Pd at the Ru/TiN coincidence phase boundary, (0001) plane of Ru against the Ti-terminated (111) plane of TiN, one solute atom per 1.01 nm², with TiN strained 0.3% and 0.3% to fit a 16:13 surface-cell match at 13.9° rotation by RPBE (remark: the same calculation in r2SCAN missed its lab check; an idealized interface, with no sites tried inside the TiN; the conductor would break within itself first) => free-surface minus interface segregation energy per solute atom (Rice-Wang, negative = embrittling), with the solute on the Ru fracture surface -0.26 eV
Si2Cl6* on Co/Si-terminated CoSi(100) bearing 2.6 pre-adsorbed N,N′-dimethylacetamidinate (Me-amd) ligands per nm², 1.56 nm² cell, Me-amd: N,N'-dimethylacetamidinate by RPBE//rev-vdW-DF2 (remark: the same calculation in rev-vdW-DF2 missed its lab check on clean surfaces) => E_ads (negative if bound) 2.10 eV
NH3-promoted Si–N hydrolysis of the silicon nitride model cluster Si(NH2)(OH)2-NHSiH3 in water, 3 added explicit waters, c(etchant) = 1 mol/L, along the associative path by PBE0-D3(BJ)/SMD//B3LYP-D4 (remark: this method missed its lab check) => ΔG(isolated reactants → H-transfer TS4) at 25 °C 31.5 kJ/mol, G_rel of the 4th intermediate (adduct, 25 °C, separated reactants as reference) 19.2 kJ/mol, ΔG of the product complex vs. separated reactants (25 °C) -13.8 kJ/mol
AlV2C in P63/mmc, Zr diffusion via vacancies, occupying the Al lattice site, associated with a missing Al atom by PBEsol on r2SCAN geometries (remark: the same calculation in r2SCAN missed its lab check; an upper bound) => E_a for diffusion at constant c_v 0.81 eV
the reaction RhF5* → RhF4* + F* on Si-terminated MnP-type RhSi(011) (axes b < a < c) precovered with 7.6 F per nm², 1.58 nm² cell by harmonic transition-state theory on optB88-vdW//rev-vdW-DF2 (remark: the same calculation in rev-vdW-DF2 missed its lab check on clean surfaces' barriers; the surface itself rearranges; the layer rearranges into a higher form than its reference, and a lower one may exist; an adsorbed state may be short-lived; the search may have missed a lower arrangement of the layer) => log10 k_f(200 °C) in s⁻¹ 11.9, log10 k_f(300 °C) in s⁻¹ 12.0, log10 k_f(400 °C) in s⁻¹ 12.2
bare α-Al2O3(0001), ordered monolayer of the carboxylic acid C12H24O2 (R-COOH → RCOO* + H*, R = undecyl, H* on a surface anion), 2.56 molecules per nm², 1 per cell by optB88-vdW on rev-vdW-DF2 geometries (remark: this kind of calculation missed its lab check; such changes were mostly too negative) => surface-dipole contribution to the work function change on coating (vacuum-level step, no band bending) -0.90 eV
Si-Ge bond breaking by acid hydrolysis (H3O⁺, aqueous) in the SiH(GeH3)(OH)-GeH3 cluster model of SiGe, 3 additional explicit water molecules, 1 M etchant, direct pathway without adduct formation by ωB97M-V/SMD//B3LYP-D4 (remark: this method missed its lab check; probably too high, as the hydronium must stay beside the bond; ωB97M-V's barriers for Ge and SiGe are far above those from measured etch rates) => gas-phase electronic contribution to ΔG‡ at 25 °C 257.5 kJ/mol, solvation contribution to the Gibbs free energy of activation (implicit solvent, 25 °C) -193.8 kJ/mol, ΔZPVE term in ΔG‡ (25 °C) 10.1 kJ/mol, thermal enthalpy contribution to ΔG‡ at 25 °C -6.8 kJ/mol, entropic barrier −TΔS‡ at 25 °C 66.9 kJ/mol
GaSb, substitutional O impurity at the Sb site (O_Sb), charge state -1, off-center O, free-carrier scattering neglected, defect concentration 1×10²⁰ cm⁻³ by PBEsol (partly with r2SCAN force constants) + T-matrix and Boltzmann transport (remark: the same calculation in r2SCAN missed its lab check on dopants that give free carriers; the defect's scattering is probably a little low; from a small supercell, whose images affect the defect strongly; the host's gap nearly or wholly closes in this functional; sensitive to a small gap between the defect's levels) => drop in κ_lat at T = 300 K 68 %, added lattice thermal resistivity Δ(1/κ_L) at 300 K 70 m K/kW
TiZrPb2O6 in R3m, substitutional Pd impurity at the Zr site (Pd_Zr) by r2SCAN with HSE06 band edges (remark: less sure for a partly filled d or f shell; the host's gap is unsure) => (0/2-) transition level above the valence band 1.80 eV, (0/2-) transition level below the conduction band 2.08 eV, (2-/4-) transition level above the valence band 2.29 eV, (2-/4-) transition level below the conduction band 1.59 eV
clean (100) surface of NiO, reaction NiCl2(CO)* + 2 H* (on O) → Ni vacancy holding 2 H + NiCl2(CO)(g) at a top Ni atom (originally bonded to 5 O), lateral cell area of 1.38 nm² by r2SCAN+rVV10 (remark: not checked against measurements; a state may be metastable; another spin state is close in energy) => ΔE_des of the etch product 3.14 eV
AlN, Ge–C defect pair (Ge_Al–C_N), q = -2 by r2SCAN => mean Bader charge on 2 Al atoms at 3.7 Å from the defect centre 2.41 e, net Bader charge of one nitrogen atom located 4.9 Å from the centre of the defect -2.41 e, mean Bader charge on 2 N atoms at 5.3 Å from the defect centre -2.41 e
aqueous cleavage of the Si-H bond of Si(OH)-H on an edge of a ten-atom cage cut from silicon and capped with H, as on a (100) face (a cluster model of silicon) by F⁻ with NH4⁺, reactants plus 3 explicit H2O, preformed etchant complex conc. 1 M, associative mechanism by ωB97M-V/SMD//B3LYP-D4 (remark: this method missed its lab check; the change with temperature is unreliable) => overall free-energy barrier ΔG‡ (80 °C, largest climb from the reactants or any earlier minimum) 83.8 kJ/mol, log10(k_Eyring/s⁻¹) per bond at 80 °C with 1 mol/L pre-associated etchant 0.5